Calculations on the (11-20) surface of Hf2S [P63/mmc] (5.0 Å film) with PBEsol yield a work function of 3.56 eV.
With SCAN+rVV10, we obtain for a Sn dopant on an In site (site 1 of 2) in rhombohedral ScInO3 [No. 146] (1 in 8) (remark: doubtful: it includes the strain energy of another functional's geometry) a substitution energy of 1.61 eV.
With HSE06, we obtain for the (001) monoclinic AuAsTe surface [No. 12] (13.1 Å film) (remark: doubtful) a computed smallest direct gap of 1.191 eV.
Calculations on rhombohedral Cu2Cr3AsS8 [No. 166] with PBEsol+DMFT yield a largest lasting moment of a d shell in the paramagnet of 2.995 μB and a largest instantaneous moment of a d shell of 3.249 μB.
With HISS, we obtain for a sheet of Ta2CrS5Se [Cm] (1 layer) (remark: doubtful) a work function of 5.89 eV.
Calculations on a neutral Sn-on-Sb antisite in MnSnSb2O8 [Cmmm] (24-atom cell) with PBEsol (remark: not the ground state) yield a density of states within about 0.4 eV of the Fermi level of 0.181 states/eV per atom, a spin polarisation near the Fermi level of 71.02 %, a net spin moment of the cell of 8.738 μB and a largest spin moment on one atom of 3.824 μB.
With HSE06, we obtain for hexagonal NiSn [No. 194] a density of states within about 0.2 eV of the Fermi level of 0.402 states/eV per atom and a mean Fermi velocity of 9.358 10⁵ m/s.
With AM05, we obtain for the (110) monoclinic Sc4TiO4Se4 surface [No. 12] (10.1 Å film) (remark: doubtful: it includes the strain energy of another functional's geometry) a surface energy of 0.75 J/m².